HfC (hafnium carbide) [Fm-3m, no. 225], indium impurity atoms dissolved, rich limits from the elemental reference phases or the onset of spontaneous vacancy formation, neglecting secondary compound phases / optB86b-vdW on r2SCAN geometries (remark: the same calculation in r2SCAN missed its lab check; this route is in doubt) / activation energy for Hf-vacancy-mediated diffusion at equilibrium under Hf-rich conditions, referenced to the most stable site 12.20 eV / equilibrium Ea for Hf-vacancy-assisted diffusion from the ground-state site, C-rich 10.22 eV
the product complex of the gas-phase protolysis Ir(NH2)F5 + NH3 → Ir(NH2)2F4 + HF, quartet / r2SCAN-D4//ωB97X-D3(BJ) (remark: not checked against measurements; strong spin-orbit coupling is left out) / relative enthalpy at 298 K (vs. separated reactants) -88.7 kJ mol⁻¹